First-principles data

Crystal  Case  Theory  Remark  Electric quadrupole coupling constant C_Q of the O-17 nucleus [MHz]
amorphous InGaZnO4 of low density (5.53 g/cm³)  O atom (bonded to 2 Ga and 1 Zn; to 3 Ga and 1 Zn without the defect; 2.10 Å from the defect) at an O vacancy (charge 0; the missing O was bonded to 1 In, 1 Ga and 2 Zn; nearest metals In at 1.9 Å, Zn at 2.0 Å, Zn at 2.2 Å, Ga at 2.3 Å and Zn at 3.6 Å)  HSE06 on r²SCAN geometries  such values missed their lab check; a learned potential made the glass  4.05